{"formula": "hexagonal lanthanum sesquioxide", "sg": "P-3m1, #164", "case": "V_{La}-Hf_{La} complex, charge -3, spin 1/2, about C1 symmetry, nucleus: La with 7 O at 2.33 to 2.75 Å, 6.8 Å from the atom with the most spin", "xc": "r2SCAN on HSE06 geometries", "remark": "not fully relaxed; probably depends on the cell's size; the isotropic part lacks core polarization", "¹³⁹La isotropic hyperfine coupling constant [MHz]": 13.8, "anisotropic ¹³⁹La hyperfine coupling constant b (A∥ = a + 2b) [MHz]": -0.32}